Calculations on Ti2Ag (space group I4/mmm) with DFT (r2SCAN) yield a net magnetic moment of 0.00 μB per atom. Calculations on Zr3Si (space group P42/n, no. 86) with DFT-PBEsol yield a density of 6.27 g/cm³, an energy above competing phases of 20 meV/atom and a states at Fermi level of 1.06 per eV per atom. Calculations on the (30-1) surface plane of Ta2Nb5W5 (space group C2/m, no. 12) with DFT (r2SCAN) yield a surface energy of 2.81 J/m². Calculations on SrBi3 (space group Pm-3m) with DFT-PBEsol yield a bulk modulus of 48 GPa. With DFT (r2SCAN), we obtain for the (21-31) surface plane of YAg2Zn3 (space group P6/mmm, no. 191) a surface energy of 1.24 J/m². With r2SCAN+rVV10, we obtain for CaLa2B2N4 (space group Immm, no. 71) a density of 5.24 g/cm³, a cohesive energy of 6.16 eV/atom and a states at Fermi level of 0.226 per eV per atom. With r2SCAN+rVV10, we obtain for the (10-11) surface plane of RbLi6TaO6 (space group R-3m, no. 166) a surface energy of 0.78 J/m². With r2SCAN+U, we obtain for Ca6MoO8 (space group Fm-3m, no. 225) a bulk modulus of 111 GPa. Calculations on SrHfP2 (space group R-3m, no. 166) with DFT (r2SCAN) yield an energy of the cheapest swap of two unlike atoms of 2.34 eV. Calculations on FeNi7 (space group P4/mmm, no. 123) with DFT (r2SCAN) yield a volume of 10.7 Å³ per atom. With hybrid DFT (HSE06), we obtain for Ho2ZnS4 (space group Pnma, no. 62) (remark: 4f levels left out) a computed band gap of 3.33 eV. With DFT (r2SCAN), we obtain for AgAu5Ga (space group P4/mmm) a volume of 18.0 Å³ per atom. With r2SCAN+rVV10, we obtain for the (310) surface of Cd3ZnS4 (space group P-43m) (remark: perhaps lowered by a distortion) a surface energy of 0.78 J/m². With r2SCAN+rVV10, we obtain for the (110) surface of Ti2MoPd (space group P4/mmm) a surface energy of 2.52 J/m². Calculations on a dilute Ca impurity in Nb5B6 (space group Cmmm, no. 65) with DFT (r2SCAN) yield a heat of solution of Ca of 1.15 eV, a heat of solution of Ca at saturation of 1.15 eV and a change of volume by one atom of Ca of 5.0 Å³. Calculations on the (010) surface plane of Sc3Se (space group Cmcm, no. 63) with BEEF-vdW, on RPBE's structures yield an adsorption energy of O by BEEF-vdW of -4.15 eV.